{"compound": "Mg4Se3Te", "space_group": "No. 31", "method": "HSE", "calculated band gap [eV]": 3.4}
{"compound": "Co2PdTe6", "space_group": "P-31m", "method": "r2SCAN+rVV10", "calculated band gap [eV]": 0.0}
{"compound": "C40 NbSi2 (11-21)", "method": "the study of adsorption in BEEF-vdW (on RPBE's structures)", "σ_BEEF-vdW(ΔE_ads(O)) [eV]": 0.23}
{"compound": "Li8As2Se", "space_group": "R-3m", "method": "r2SCAN+rVV10", "volume [Å³/atom]": 16}
{"compound": "Bi2MgTe4 (0001)", "space_group": "No. 166", "method": "the study of adsorption in HSE06+D4 (starting from r2SCAN+rVV10's structures)", "HSE06-D4 adsorption energy of CO [eV]": -0.09}
{"compound": "TlSe-type InSe2Tl", "method": "r2SCAN+rVV10", "volumetric mass density [g/cm^3]": 7.11, "signed distance to the hull of all other phases (positive above) [meV atom⁻¹]": -41, "atomisation energy per atom [eV/atom]": 3.27, "expt.": "density 7.18 g/cm³ (tetragonal, single crystal, 293 K)"}
{"compound": "BiScTe3", "space_group": "No. 160", "method": "r2SCAN+rVV10", "volume [Å³/atom]": 32}
{"compound": "Cu2Ge2Y (104)", "space_group": "No. 139", "method": "r²SCAN", "γ_surf [J/m^2]": 1.2}